amorphous In-Ga oxide (In:Ga = 1:1), O atom (bonded to 2 In and 1 Ga at 1.93 to 2.13 Å), defect-free, quenched sample 3
functional: LAK on r2SCAN geometries
remark: such values missed their lab check; a learned potential made the glass
quadrupole coupling C_Q of ¹⁷O: 5.13 MHz